hydroxylated α-cristobalite SiO$_{2}$(101) (single silanols, 4.9 OH/nm²), reaction O-AlEt2* + H2 → O-AlHEt* + C2H6 (co-reactant's ligand exchange; following O-H* + AlEt3 → O-AlEt2* + C2H6; the grafted Al is bonded to one O and one OH of the surface), 1.63 nm² cell by HSE06-D3(BJ)//r2SCAN+rVV10 -> E$_{LUMO}$ of the reacted slab vs. vacuum (any gas-phase product removed) -1.47 eV
hydrogen-terminated germanium (111) with one Ge-H bond per top-layer atom, etch step (*Ge)SiI3 + H2O(g) → *GeH + SiI3(OH)(g) (H2O breaking the last Si-Ge back bond), 1.25 nm² cell by r2SCAN+rVV10 (remark: its k-points omit Γ, so the gap may be too wide) -> slab LUMO energy vs. vacuum after reaction, with any gas-phase product removed -3.20 eV